First-principles data

r2SCAN+rVV10 gives Sc$_{2}$InSe (P6$_{3}$/mmc) (face: (1 0 5)) a share of the equilibrium shape on {105} of 2.7 %.